## zero-bias junction of FE Hf0.5Zr0.5O2(001) (Pca2_1) with Ta-terminated TaN(111) on both sides, 8 cation planes thick, ordered alloy, rock-salt TaN strained to fit the film, abrupt single-domain model, polarization counted from cubic fluorite, with 1 O added for each outermost cation at its top interface
PBEsol on r2SCAN+rVV10 geometries results
remark: not checked against measurements; an electrode reconstructed; such voltages were far off in lab checks, mostly with the wrong sign
(φ_n^top − φ_n^bottom)/e at zero displacement field: -0.47 V

## a shorted capacitor of polar (Pca21) Hf0.5Zr0.5O2 (001) between W(110) electrodes, 8 cation planes thick, ordered alloy, bcc W strained to fit the film, single domain, polarization counted from cubic fluorite, with Ge in place of all the outermost cations at its top interface
RPBE on r2SCAN+rVV10 geometries results
remark: not checked against measurements; an interface reacted; such voltages were far off in lab checks, mostly with the wrong sign
(φ_n^top − φ_n^bottom)/e at zero displacement field: 0.29 V